Computed values

Tl2Ge2Se5 (space group C2/c) by r2SCAN+rVV10 → formation energy per atom -0.4 eV atom⁻¹